| Compound | Space group | System | Theory | Remark | Result |
|---|---|---|---|---|---|
| V₂MoAu | P4/mmm | (1 1 0) surface, 6.6 Å thick film | hybrid DFT (HSE06) | - | electronic DOS in a window of about ±0.2 eV centered on the Fermi energy 0.712 states/eV per atom |
| K₄Ag₂SbBi | Amm2 | neutral missing K atom (v_K) (site 2 of 2), 32-atom supercell | DFT-PBEsol | - | theoretical largest Eg near the Fermi energy 0.974 eV; theoretical gap between the highest occupied and lowest unoccupied levels 0.000 eV |
| Sr₃Sn₄Sb | I4/mcm | neutral Sb antisite on the Sn site (Sb_Sn), 32-atom supercell | optB88-vdW | - | electronic DOS in a window of about ±0.4 eV centered on the Fermi energy 0.448 states/eV per atom |
| La₂Fe₂CSi₂ | C2/m | - | DFT-PBEsol | - | bulk modulus 100 GPa |
| Ta₄CN₃ | P-6m2 | (11-20) surface, 7.4 Å thick film | r2SCAN+SOC | - | electronic DOS in a window of about ±0.2 eV centered on the Fermi energy 0.474 states/eV per atom |
| Zr₃IrN | Cmcm | - | hybrid DFT (HSE06) | - | electronic DOS in a window of about ±0.4 eV centered on the Fermi energy 0.398 states/eV per atom |
| Mn₂RuC₆N₆ | P-31m | neutral N antisite on the C site (N_C), 30-atom supercell | r2SCAN+rVV10 | - | net μ_spin per cell 1 Bohr magnetons; largest local magnetic moment (spin contribution) 4.416 Bohr magnetons |
| Nb₃Pd | Cmmm | (0 1 0) surface, 6.6 Å thick film | DFT-PBEsol | - | surface formation energy 2.42 J/m2 |
| LaH₂I | P-3m1 | - | PBEsol+D3 | - | atomic volume 19.6 Å^3/atom |
| K₃H₂F | Immm | - | r2SCAN+rVV10 | - | formation energy per atom -1.19 eV atom⁻¹ |
| PdSe₆Cl₂ | P2₁/c | Te-for-Cl substitution (Te_Cl), 12.5% Te-doped | DFT (r2SCAN) | - | net μ_spin per cell 1 Bohr magnetons; largest local magnetic moment (spin contribution) 0.304 Bohr magnetons |
| SrMg₂Pd | Cmcm | neutral missing Sr atom (v_Sr), 32 atoms per supercell, pure elements as reference | hybrid DFT (HSE06) | doubtful: it includes the strain energy of another functional's geometry | E_f 2.07 eV |
| AuSb₂F₁₂ | P-1 | - | DFT (LDA) | doubtful: it includes the strain energy of another functional's geometry | formation energy per atom -1.99 eV atom⁻¹ |
| MgTi2C | R3m | - | PET-OMAD-S (machine-learned potential) | - | atomic volume 15.0 Å^3/atom |
| VPd₁₄Ga | P4/mmm | neutral missing Pd atom (Va_Pd) (site 1 of 5), 32 atoms per supercell, pure elements as reference | DFT-PBEsol | - | E_f 1.46 eV |
| TiVRuSn | F-43m | - | DFT-PBEsol | without LO-TO splitting | highest optical phonon frequency at Γ 256 cm⁻¹ |
| Fe₅Al₈ | I-43m | - | DFT-PBEsol | - | formation energy per atom -0.29 eV atom⁻¹ |
| Mg2SiO4 | Cmc21 | Au substituting for Si, 1 in 10 | DFT (LDA) | - | net μ_spin per cell 1.001 Bohr magnetons; largest local magnetic moment (spin contribution) 0.393 Bohr magnetons |
| TaS4 | C2/c | I substituting for S (site 4 of 4), 1 in 32 | r2SCAN+D3(BJ)-ATM | - | substitution energy 0.28 eV |
| MoPt3Pd3 | P63/m | (0001) surface, 11.2 Å film | DFT (r2SCAN) | - | electronic DOS in a window of about ±0.2 eV centered on the Fermi energy 0.783 states/eV per atom |
| Lu5Tl3 | P63/mcm | neutral O interstitial, 32-atom cell, Tl-rich | MACE-MPA-0 (machine-learned potential) | - | E_f -5.89 eV |
| La₂Ni₂GeAs | P-6m2 | - | DFT (LDA) | - | electronic DOS in a window of about ±0.4 eV centered on the Fermi energy 0.737 states/eV per atom |
| W2B | I4/mcm | - | OFR2 | - | electronic DOS in a window of about ±0.4 eV centered on the Fermi energy 0.538 states/eV per atom |
| Sc2Ir2O7 | Fd-3m | neutral O vacancy (next to 4 Sc), 44-atom cell, from the pure elements | MACE-MPA-0 (machine-learned potential) | - | E_f 4.28 eV |